Simulation summary

Within MEAM (force field), Pt3Al [Pm-3m] (-1.2% biaxial strain in the (001) plane) is found to have a volume of 14.4 Å³/atom. Within DFT (PBEsol), La2CoNiS6 [R-3, No. 148] is found to have a bulk modulus of 107 GPa. Ti2WNi [P4/mmm, No. 123] was studied in HSE06 hybrid DFT, where its density of states within about 0.2 eV of the Fermi level equals 0.618 states/eV per atom and its mean Fermi velocity equals 4.740 10⁵ m/s. Within DFT (PBEsol), SrAuAs [P6_3/mmc, No. 194] is found to have a volume of 24.1 Å³/atom. Within DD-r²SCANH, LaAgCdSb2 [P3m1] (+4.5% shear strain between [11-20] and [1-100]) is found to have a theoretical smallest direct gap of 0.952 eV. Within DFT (PBEsol), TiIrP [F-43m, No. 216] is found to have an elastic constant C44 of 92.36 GPa, a Poisson's ratio (Hill average) of 0.343, a longitudinal speed of sound in a polycrystal of 5.598 km/s, a transverse speed of sound in a polycrystal of 2.737 km/s and an elastic Debye temperature of 364.9 K. HfSeH2 [R-3m, No. 166] ((0001) in-plane biaxial strain of -3%) was studied in rVV10, where its lowest optical phonon at the zone centre (negative if imaginary) equals 46.92 cm⁻¹. Within DFT (PBEsol), MoRu2 [P-6m2, No. 187] is found to have a density of states within about 0.2 eV of the Fermi level of 0.918 states/eV per atom, a Drude plasma energy (mean over directions) of 6.706 eV, a Drude plasma energy (in the basal plane) of 7.115 eV, a Drude plasma energy (along c) of 5.803 eV, a resistivity times mean free path, ρλ (mean over directions) of 6.071 10⁻¹⁶ Ω m² and a resistivity times mean free path, ρλ (in the basal plane) of 5.300 10⁻¹⁶ Ω m².